DFT results

Within HSE06, a Zn atom occupying a Ga lattice site in alpha-gallium(III) nitride (charge 0, spin 1/2, about Cs symmetry, nucleus: Ga with 4 N at 1.92 to 1.96 Å, 3.28 Å from the atom with the most spin) (remark: the isotropic part lacks core polarization) is found to have a smallest-magnitude principal value of the ⁶⁹Ga hyperfine tensor of -15.3 MHz, an intermediate-magnitude principal value of the ⁶⁹Ga hyperfine tensor of -19.0 MHz and a gallium-69 hyperfine parameter along the principal axis of strongest coupling of -19.5 MHz.